{"formula": "tetragonal Co3Mn2NiSc2", "sg": "P-4m2", "xc": "DFT (r2SCAN)", "ΔE_f [eV atom⁻¹]": -0.27}